- aqueous equilibrium HS⁻ ⇌ S²⁻ + H⁺, ligand, in any protonation state: sulfide: ωB97M-V/SMD//B3LYP-D4 with 12 explicit outer waters (remark: the method's mean absolute error on like measurements is 1.1 log units) pKa value at 25 °C 21.0, standard Gibbs free energy change for the reaction at 25 °C 119.7 kJ mol⁻¹
- reaction [Ru(C₃H₃O₄)(H₂O)₄]²⁺ ⇌ [Ru(C₃H₂O₄)(H₂O)₄]⁺ + H⁺ in aqueous solution, ligand, in any protonation state: malonate: PBE0-D3(BJ)/SMD//B3LYP-D4 with 12 explicit outer waters (remark: the same calculation in ωB97M-V/SMD missed its lab check; the method's mean absolute error on like measurements is 2.2 log units) pKa value at 25 °C -3.7
- the aqueous equilibrium HBr ⇌ Br⁻ + H⁺: r2SCAN-D4/SMD//B3LYP-D4 with no outer waters and a literature proton hydration energy (remark: the same calculation in ωB97M-V/SMD missed its lab check; the method's mean absolute error on like measurements is 3.4 log units) pKa value at 25 °C -4.1
- the aqueous equilibrium [Sn(OH)(H2O)5]³⁺ ⇌ [Sn(OH)2(H2O)4]²⁺ + H⁺: r2SCAN-D4/SMD//B3LYP-D4 with no outer waters and a literature proton hydration energy (remark: the same calculation in ωB97M-V/SMD missed its lab check; the method's mean absolute error on like measurements is 4.0 log units) pKa value at 25 °C -13.7
- the aqueous equilibrium [AuCl(H2O)3]²⁺ ⇌ [AuCl(OH)(H2O)2]⁺ + H⁺: ωB97M-V/SMD//B3LYP-D4 with 12 explicit outer waters (remark: this method missed its lab check; the method's mean absolute error on like measurements is 1.6 log units) pKa value at 25 °C -3.4, standard Gibbs free energy change for the reaction at 25 °C -19.3 kJ mol⁻¹
- reaction [Sc(HO₂)(H₂O)₅]²⁺ ⇌ [Sc(HO₂)(OH)(H₂O)₄]⁺ + H⁺ in aqueous solution, ligand, in any protonation state: peroxide: r2SCAN-D4/SMD//B3LYP-D4 with 12 explicit outer waters (remark: the same calculation in ωB97M-V/SMD missed its lab check; the method's mean absolute error on like measurements is 2.6 log units) pKa value at 25 °C 0.3
- C₃H₄O₄(aq) ⇌ H⁺(aq) + C₃H₃O₄⁻(aq), ligand, in any protonation state: malonate: LC-ωPBE-D3(BJ)/SMD//B3LYP-D4 with no outer waters and a literature proton hydration energy (remark: the same calculation in ωB97M-V/SMD missed its lab check; the method's mean absolute error on like measurements is 3.8 log units) pKa value at 25 °C 1.5
- reaction [Cd(OH)₃(H₂O)]⁻(aq) ⇌ [Cd(OH)₄]²⁻(aq) + H⁺(aq): PBE0-D3(BJ)/SMD//B3LYP-D4 with no outer waters and a literature proton hydration energy (remark: the same calculation in ωB97M-V/SMD missed its lab check; the method's mean absolute error on like measurements is 4.1 log units; a structure keeps a stray imaginary mode) pKa value at 25 °C 19.3